First-principles data

Calculations on the (11-20) surface of InGaP2 (P3m1) (8.0 Å film) with PET-MAD-S 1.6+D3(BJ) (machine-learned potential) yield a surface formation energy of 0.8 J m⁻².
With GGA-PBEsol, we obtain for the (100) surface of C54 TiSi2 (Fddd) (7.1 Å film) a surface formation energy of 2.4 J m⁻².
With PET-OMAD-S (machine-learned potential), we obtain for the ordered Cd0.5Zn0.5S(11-20) surface (R3m, no. 160) (7.9 Å slab) a surface formation energy of 0.4 J m⁻².
Calculations on the RhLaGe3(100) surface (I4mm, no. 107) (6.6 Å slab) with r2SCAN+rVV10 (remark: doubtful: it includes the strain energy of another functional's geometry) yield a surface formation energy of 1.2 J m⁻².
Calculations on the CuCo2(110) surface (I4/mmm, no. 139) (3.6 Å slab) with PET-OMat-S (machine-learned potential) yield a surface formation energy of 2.2 J m⁻².
With PET-OMat-S (machine-learned potential), we obtain for the (001) facet of low-temperature covellite (CuS) (5.5 Å slab) a surface formation energy of 0.7 J m⁻².
Calculations on the NiPdSi2(001) surface (P21, no. 4) (13.9 Å slab) with GGA-PBEsol yield a surface formation energy of 0.8 J m⁻².
With GGA-PBEsol, we obtain for the LaAsO3(001) surface (P21/m, no. 11) (6.1 Å slab) (remark: doubtful: it includes the strain energy of another functional's geometry) a surface formation energy of 0.5 J m⁻².
With MACE-MPA-0 (machine-learned potential), we obtain for the Al4Ag(10-11) surface (R-3m, no. 166) (5.0 Å slab) a surface formation energy of 0.8 J m⁻².
With MEAM (force field), we obtain for the (0001) surface of alpha-Ti (P63/mmc) (4.6 Å film) a surface formation energy of 2.1 J m⁻². In the lab, Ti (P63/mmc) shows a mean surface energy of 1.7 J/m².
With r²SCAN, we obtain for the zinc-blende ZnS(110) surface (F-43m, no. 216) (9.6 Å slab) (remark: doubtful: it includes the strain energy of another functional's geometry) a surface formation energy of 0.5 J m⁻².
With PET-OMat-S (machine-learned potential), we obtain for the hcp Au(10-10) surface (P63/mmc, no. 194) (20.2 Å slab) a surface formation energy of 0.6 J m⁻². In experiments on Au (Fm-3m), the mean surface energy is 1.35 J/m².
Calculations on the VTiCN(110) surface (P4/mmm, no. 123) (10.4 Å slab) with r2SCAN+rVV10 (remark: doubtful: it includes the strain energy of another functional's geometry) yield a surface formation energy of 1.8 J m⁻².
With GGA-PBE, we obtain for the (010) surface of NaLiS2 (C2/m) (11.4 Å film) (remark: doubtful: it includes the strain energy of another functional's geometry) a surface formation energy of 0.4 J m⁻².
Calculations on the Mg3Pd(111) surface (Pm-3m, no. 221) (7.2 Å slab) with EAM (force field) yield a surface formation energy of 0.6 J m⁻².
Calculations on the (11-20) surface of Ga2CO (R3m) (4.9 Å film) with SevenNet-l3i5 (machine-learned potential) yield a surface formation energy of 1.2 J m⁻².